## SiS<sub>2</sub>O<sub>8</sub> (space group C2/m, No. 12)
r²SCAN+rVV10 results
specific isochoric heat capacity c<sub>v</sub> at T = 298 K: 0.732 kJ/(kg K)

## CdI2-type MgI<sub>2</sub> (space group P-3m1, No. 164)
r²SCAN+rVV10 results
specific isochoric heat capacity c<sub>v</sub> at T = 298 K: 0.260 kJ/(kg K)